Computed values

crystal	system	method	remark	result
wet-etch reaction in which aqueous F⁻ breaks the Si-H bond of a SiH(GeH3)F-H cluster modeling SiGe	microsolvated by 3 extra waters, 1 mol/L etchant, associative route	r2SCAN-D4/SMD//B3LYP-D4	this method missed its lab check; no saddle was found, so a constrained structure stands in for it; in ωB97M-V/SMD it lies below a neighboring minimum, so is no barrier from that side	Gibbs free energy of the first transition state (Si-F bond formation) relative to the separated reactants at 25 °C 29.5 kJ/mol
cleavage of the Si–N bond of the silicon nitride cluster model SiF3-NH2 by H3PO4 in aqueous solution	microsolvated by 3 extra waters, 1 mol/L etchant, associative route	ωB97M-V/C-PCM//B3LYP-D4	this method missed its lab check; no saddle was found, so a constrained structure stands in for it	Gibbs free energy of the first transition state (Si-O bond formation) relative to the separated reactants at 25 °C 32.8 kJ/mol
Si-O hydrolysis of Si(OH)3-OTi(OH)3(aq) by H2O (Ti silicate cluster)	extra explicit H2O: 3, medium: pure water, mechanism: associative	LC-ωPBE-D3(BJ)/SMD//B3LYP-D4	this method missed its lab check; in ωB97M-V/SMD it lies below a neighboring minimum, so is no barrier from that side; includes the metal's uptake of water; the metal may hold too few waters; forms with a further bridge, which can be much lower, were left out	free energy of TS1 (Si–O formation with H transfer) relative to the isolated reactants at 25 °C 58.5 kJ/mol; Gibbs free energy of TS2 (Si–O bond cleavage) relative to the separated reactants at 25 °C 68.1 kJ/mol
wet-etch step in which aqueous HF2⁻ breaks the Si-O bond of SiF2-O in a SiF2O(SiH2O) ring model of strained SiO2	microsolvated by 3 extra waters, 1 mol/L etchant, associative route	DLPNO-CCSD(T)/CBS//B3LYP-D4 plus ωB97M-V/SMD solvation	this method missed its lab check; no saddle was found, so a constrained structure stands in for it	Gibbs free energy of the first transition state (Si-O bond formation) relative to the separated reactants at 25 °C 31.0 kJ/mol
aqueous HO2⁻ etch step that breaks the Hf-O bond of the HfO2 model cluster Hf(OH)3-OHf(OH)3 but not the etchant's O-O bond	pathway with the entering group first bound to the metal, at 1 M etchant with 3 more explicit waters	ωB97M-V/SMD//B3LYP-D4	this method missed its lab check; in ωB97M-V/SMD it lies below a neighboring minimum, so is no barrier from that side; includes the metal's uptake of water; the metal may hold too few waters; forms with a further bridge, which can be much lower, were left out	Gibbs free energy of the first transition state (Hf-O bond formation) relative to the separated reactants at 25 °C -115.9 kJ/mol; G(TS2) − G(separated reactants) for H transfer at 25 °C -150.3 kJ/mol
aqueous cleavage of the Si-O bond of SiH-O at a corner of the cage Si4O6, whose other corners bear H (a cluster model of hydrogen silsesquioxane) by HF2⁻	microsolvated by 3 extra waters, 1 mol/L etchant, associative route	PBE0-D3(BJ)/SMD//B3LYP-D4	this method missed its lab check; no saddle was found, so a constrained structure stands in for it	Gibbs free energy of the first transition state (Si-F bond formation) relative to the separated reactants at 25 °C 33.0 kJ/mol
hydrolytic scission of the Si–N linkage of SiF3-NHSiH3, a molecular model of silicon nitride, facilitated by 1,2-diaminoethane in aqueous medium	microsolvated by 3 extra waters, 1 mol/L etchant, associative route	LC-ωPBE-D3(BJ)/SMD//B3LYP-D4	this method missed its lab check; no saddle was found, so a constrained structure stands in for it; in ωB97M-V/SMD it lies below a neighboring minimum, so is no barrier from that side	Gibbs free energy of the first transition state (Si-O bond formation) relative to the separated reactants at 25 °C 22.5 kJ/mol
aqueous-phase reaction in which the HO2⁻ anion oxidizes the Si-H bond of a SiH(SiH3)2-H cluster used to model silicon	1 further explicit water, etchant at 1 mol/L, multistep oxidation	r2SCAN-D4/SMD//B3LYP-D4	this method missed its lab check; in ωB97M-V/SMD it lies below a neighboring minimum, so is no barrier from that side; with so few waters the separated reactants lie too high, so the etchant seems too reactive	Gibbs free energy of the first transition state (Si-O bond formation) relative to the separated reactants at 25 °C 21.7 kJ/mol
Si–Ge hydrolysis (cluster: Si(OH)3-GeH3, model for: SiGe, reagent and solvent: water)	extra explicit H2O: 3, medium: pure water, mechanism: associative	PBE0-D3(BJ)/SMD//B3LYP-D4	this method missed its lab check; in ωB97M-V/SMD it lies below a neighboring minimum, so is no barrier from that side	Gibbs free energy of the first transition state (Si-O bond formation) relative to the separated reactants at 25 °C 59.2 kJ/mol; Gibbs free energy of TS3 (H transfer) relative to the separated reactants at 25 °C 37.9 kJ/mol
aqueous cleavage of the Sb-O bond of Sb(OH)2-OSb(OH)2 (a cluster model of the native oxide of a III-V compound of Sb) by HF with H3O⁺	associative route in 1 M pre-associated etchant with 3 extra explicit solvent waters	PBE0-D3(BJ)/SMD//B3LYP-D4	this method missed its lab check; no saddle was found, so a constrained structure stands in for it	free energy of TS1 (Sb–F formation with H transfer) relative to the isolated reactants at 25 °C 18.4 kJ/mol; free energy at 25 °C of the third activated complex (cleavage of the Sb-O bond) with the separated reactants taken as zero -7.0 kJ/mol
aqueous cleavage of the Ti-N bond of Ti(OH)3-NHTi(OH)3 (a cluster model of the oxidised surface of a nitride of Ti) by NH2OH (by its O)	pathway with the entering group first bound to the metal, at 1 M etchant with 3 more explicit waters	PBE0-D3(BJ)/SMD//B3LYP-D4	this method missed its lab check; in ωB97M-V/SMD it lies below a neighboring minimum, so is no barrier from that side; includes the metal's uptake of water; the metal may hold too few waters; forms with a further bridge, which can be much lower, were left out	Gibbs free energy of the first transition state (Ti-O bond formation) relative to the separated reactants at 25 °C -7.0 kJ/mol; G(TS2) − G(separated reactants) for H transfer at 25 °C -14.1 kJ/mol
HF-induced splitting of SiH2(GeH3)-GeH3 (SiGe model cluster) at its Si–Ge bond under aqueous conditions	microsolvated by 3 extra waters, 1 mol/L etchant, associative route	LC-ωPBE-D3(BJ)/SMD//B3LYP-D4	this method missed its lab check; in ωB97M-V/SMD it lies below a neighboring minimum, so is no barrier from that side	Gibbs energy change at 25 °C on going from the separated reactants to transition state 1 (Si-F formation accompanied by 2 H transfers) 76.3 kJ/mol; Gibbs free energy of TS3 (H transfer) relative to the separated reactants at 25 °C 97.4 kJ/mol
oxidation by aqueous H2O2 of the Si–Si bond in silicon modeled as a SiH(SiH3)F–SiH3 cluster	multistep oxidation in 1 M etchant with 3 extra explicit solvent waters	ωB97M-V/C-PCM//B3LYP-D4	this method missed its lab check; in ωB97M-V/SMD it lies below a neighboring minimum, so is no barrier from that side	free energy of TS1 (Si–O formation with H transfer) relative to the isolated reactants at 25 °C 45.5 kJ/mol
aqueous Si-N bond scission in SiF3-NHSiH3 (a cluster representing silicon nitride) by H3PO4 in the presence of H3O⁺	associative route in 1 M pre-associated etchant with 3 extra explicit solvent waters	ωB97M-V/SMD//B3LYP-D4	this method missed its lab check; in ωB97M-V/SMD it lies below a neighboring minimum, so is no barrier from that side	Gibbs free energy of the first transition state (Si-O bond formation) relative to the separated reactants at 25 °C 25.1 kJ/mol
Si(SiH3)F2-SiH3 + OH⁻ + N(CH3)4⁺ (aqueous Si–Si cleavage, Si cluster model)	associative route in 1 M pre-associated etchant with 3 extra explicit solvent waters	PBE0-D3(BJ)/SMD//B3LYP-D4	this method missed its lab check; in ωB97M-V/SMD it lies below a neighboring minimum, so is no barrier from that side	Gibbs energy change at 25 °C on going from the separated reactants to transition state 1 (Si-O formation accompanied by 2 H transfers) 21.3 kJ/mol
Si-Ge bond oxidation in an aqueous medium with H2O2 as the oxidizing agent (SiGe represented by a SiH(GeH3)(SiH3)-GeH3 cluster)	multistep oxidation in 1 M etchant with 3 extra explicit solvent waters	ωB97M-V/SMD//B3LYP-D4	this method missed its lab check; in ωB97M-V/SMD it lies below a neighboring minimum, so is no barrier from that side	Gibbs energy change at 25 °C on going from the separated reactants to transition state 1 (Si-O formation accompanied by 2 H transfers) 106.2 kJ/mol
oxidation of the Ge-H bond in the SiGe cluster model GeH(SiH3)F-H by aqueous peracetic acid	multistep oxidation in 1 M etchant with 3 extra explicit solvent waters	PBE0-D3(BJ)/SMD//B3LYP-D4	this method missed its lab check; no saddle was found, so a constrained structure stands in for it	Gibbs free energy of the first transition state (Ge-O bond formation) relative to the separated reactants at 25 °C 27.0 kJ/mol
the aqueous oxidation of the Ge-Ge bond of Ge(GeH3)F2-GeH3 (a cluster model of germanium) by peracetic acid	3 further explicit waters, etchant at 1 mol/L, multistep oxidation	ωB97M-V/C-PCM//B3LYP-D4	this method missed its lab check; in ωB97M-V/SMD it lies below a neighboring minimum, so is no barrier from that side	free energy of TS1 (Ge–O formation with H transfer) relative to the isolated reactants at 25 °C 44.9 kJ/mol
aqueous oxidation of the Si-Si bond of SiH-Si under the dimer of a nine-atom cage cut from Si(100) and capped with H (a cluster model of silicon) by HO2⁻	multistep oxidation in 1 M etchant with 3 extra explicit solvent waters	PBE0-D3(BJ)/SMD//B3LYP-D4	this method missed its lab check; the vibrations don't confirm a saddle	Gibbs free energy of the first transition state (Si-O bond formation) relative to the separated reactants at 25 °C 32.9 kJ/mol
Si–Ge hydrolysis (cluster: SiH2(OH)-GeH3, model for: SiGe, reagent and solvent: water)	extra explicit H2O: 3, medium: pure water, mechanism: associative	LC-ωPBE-D3(BJ)/SMD//B3LYP-D4	this method missed its lab check; in ωB97M-V/SMD it lies below a neighboring minimum, so is no barrier from that side	Gibbs energy change at 25 °C on going from the separated reactants to transition state 1 (Si-O formation accompanied by 2 H transfers) 88.1 kJ/mol; Gibbs free energy of TS2 (Si–Ge bond cleavage) relative to the separated reactants at 25 °C 96.9 kJ/mol
Si–O bond cleavage in SiH(OSiH3)2–OSiH3 (hydrogen silsesquioxane cluster model) by F⁻ in aqueous solution	microsolvated by 3 extra waters, 1 mol/L etchant, associative route	ωB97M-V/C-PCM//B3LYP-D4	this method missed its lab check; in ωB97M-V/SMD it lies below a neighboring minimum, so is no barrier from that side	Gibbs free energy of the first transition state (Si-F bond formation) relative to the separated reactants at 25 °C 35.8 kJ/mol
aqueous cleavage of the Si-O bond of Si(OH)2-O in the ring Si(OH)2O(Si(OH)2O)3 (a cluster model of SiO2) by acid hydrolysis with H3O⁺	microsolvated by 3 extra waters, 1 mol/L etchant, associative route	PBE0-D3(BJ)/SMD//B3LYP-D4	this method missed its lab check; in ωB97M-V/SMD it lies below a neighboring minimum, so is no barrier from that side; probably too high, as the hydronium must stay beside the bond	Gibbs free energy of the first transition state (Si-O bond formation) relative to the separated reactants at 25 °C 65.0 kJ/mol; G(TS2) − G(separated reactants) for H transfer at 25 °C 76.5 kJ/mol
aqueous HO2⁻ etch step that breaks the Si-O bond of the SiO2 model cluster SiF3-OSiH3 but not the etchant's O-O bond	microsolvated by 3 extra waters, 1 mol/L etchant, associative route	ωB97M-V/C-PCM//B3LYP-D4	this method missed its lab check; no saddle was found, so a constrained structure stands in for it; in ωB97M-V/SMD it lies below a neighboring minimum, so is no barrier from that side	Gibbs free energy of the first transition state (Si-O bond formation) relative to the separated reactants at 25 °C 20.9 kJ/mol
Si–O bond cleavage in Si(OH)3-OGa(OH)2(H2O) (gallium silicate cluster model) by HF2⁻ in aqueous solution	microsolvated by 3 extra waters, 1 mol/L etchant, associative route	ωB97M-V/SMD//B3LYP-D4	this method missed its lab check; in ωB97M-V/SMD it lies below a neighboring minimum, so is no barrier from that side; includes the metal's uptake of water; the metal may hold too few waters; forms with a further bridge, which can be much lower, were left out	Gibbs free energy of the first transition state (Si-F bond formation) relative to the separated reactants at 25 °C 22.3 kJ/mol
Si(OH)F2-H oxidation at the Si-H bond (oxidant: H2O2, solvent: water)	multistep oxidation in 1 M etchant with 3 extra explicit solvent waters	DLPNO-CCSD(T)/CBS//B3LYP-D4 plus ωB97M-V/SMD solvation	this method missed its lab check; in ωB97M-V/SMD it lies below a neighboring minimum, so is no barrier from that side	free energy of TS1 (Si–O formation with H transfer) relative to the isolated reactants at 25 °C 41.6 kJ/mol
the aqueous cleavage of the Si-Si bond of SiHF-Si on an edge of a ten-atom cage cut from silicon and capped with H, as on a (100) face (a cluster model of silicon) by OH⁻	3 further explicit waters, etchant at 1 mol/L, associative path	ωB97M-V/SMD//B3LYP-D4	this method missed its lab check; in ωB97M-V/SMD it lies below a neighboring minimum, so is no barrier from that side	Gibbs energy change at 25 °C on going from the separated reactants to transition state 1 (Si-O formation accompanied by 2 H transfers) 35.6 kJ/mol
the aqueous cleavage of the Si-H bond of SiH(GeH3)F-H (a cluster model of SiGe) by HF2⁻	3 further explicit waters, etchant at 1 mol/L, associative path	DLPNO-CCSD(T)/CBS//B3LYP-D4 plus ωB97M-V/SMD solvation	this method missed its lab check; in ωB97M-V/SMD it lies below a neighboring minimum, so is no barrier from that side	free energy of TS1 (Si–F formation with H transfer) relative to the isolated reactants at 25 °C 29.2 kJ/mol
aqueous hydrolysis of the germanium model compound GeH(GeH3)F-GeH3 at the Ge-Ge bond	extra explicit H2O: 3, medium: pure water, mechanism: associative	PBE0-D3(BJ)/SMD//B3LYP-D4	this method missed its lab check; no saddle was found, so a constrained structure stands in for it; in ωB97M-V/SMD it lies below a neighboring minimum, so is no barrier from that side	Gibbs free energy of the first transition state (Ge-O bond formation) relative to the separated reactants at 25 °C 21.3 kJ/mol
Ge–Si hydrolysis (cluster: GeH(SiH3)F-SiH3, model for: SiGe, reagent and solvent: water)	extra explicit H2O: 3, medium: pure water, mechanism: associative	LC-ωPBE-D3(BJ)/SMD//B3LYP-D4	this method missed its lab check; no saddle was found, so a constrained structure stands in for it	Gibbs free energy of the first transition state (Ge-O bond formation) relative to the separated reactants at 25 °C 25.2 kJ/mol
Ge-H bond cleavage in GeH2(SiH3)-H (SiGe cluster model) by aqueous OH⁻	1 M etchant, +3 explicit H2O, direct reaction, no adduct formed	ωB97M-V/C-PCM//B3LYP-D4	this method missed its lab check; no saddle was found, so a constrained structure stands in for it	G(TS1) − G(separated reactants) for Ge-O formation and Ge-H cleavage at 25 °C 121.9 kJ/mol
the aqueous cleavage of the Si-Ge bond of SiH2F-GeH3 (a cluster model of SiGe) by OH⁻	3 further explicit waters, etchant at 1 mol/L, associative path	PBE0-D3(BJ)/SMD//B3LYP-D4	this method missed its lab check; no saddle was found, so a constrained structure stands in for it; in ωB97M-V/SMD it lies below a neighboring minimum, so is no barrier from that side	free energy of TS1 (Si–O formation with H transfer) relative to the isolated reactants at 25 °C 31.5 kJ/mol
hydrolysis of the Ge-H bond of GeH(SiH3)F-H (SiGe cluster model) in water	extra explicit H2O: 3, medium: pure water, mechanism: associative	ωB97M-V/SMD//B3LYP-D4	this method missed its lab check; no saddle was found, so a constrained structure stands in for it	Gibbs free energy of the first transition state (Ge-O bond formation) relative to the separated reactants at 25 °C 22.4 kJ/mol